First-principles data

Compound, Space group, System, Theory, Work function [eV]
titanium selenide Ti5Se4, "I4/m, tetragonal", "(1 1 0) face, terminated by Se over Ti", r2SCAN, 3.58
lanthanum silicide La3Si2, "P4/mbm, tetragonal", "(1 1 0) face, terminated by La over Si", r2SCAN, 2.49
zirconium sulfide Zr7S12, "P-1, triclinic", "(0 0 1) face, terminated by a half-occupied layer of Zr over 6 S and 6 Zr", r2SCAN, 4.14
yttrium palladium sulfide YPd3S4, "Pm-3n, cubic", "(1 1 1) face, terminated by Y over Pd3S4", r2SCAN, 4.11
rock salt lanthanum monotelluride (1 1 1) surface, "Fm-3m, cubic", terminated by a half-occupied layer of La over Te, r2SCAN+rVV10, 2.49
nickel palladium silicide NiPdSi2, "P21/m, monoclinic", "(1 0 -1) face, terminated by Si over Si and NiPd", r2SCAN, 5.00
Mg-In-Ga compound Mg5In5Ga2, "C2/m, monoclinic", "(0 0 1) face, terminated by Mg2In over InGa2", r2SCAN, 3.89
In3Se2S2 (1 0 0) surface, "C2/m, monoclinic", terminated by S over In, r2SCAN+rVV10, 4.40
ordered Sr0.75Ca0.25FeO3 (1 0 0) surface, "Amm2, orthorhombic", terminated by O over Fe2O3, r2SCAN, 5.98
ScRuGe2, Pbam, "(100) surface, ending in 2 Sc over ScGe2", r2SCAN, 3.76
zirconium copper oxide Zr6CuO, "P-1, triclinic", "(0 1 0) face, terminated by Zr over Zr and Zr", r2SCAN, 3.58
Ba3Al5, P63/mmc, "(0001) surface, ending in Al over Ba", r2SCAN, 2.42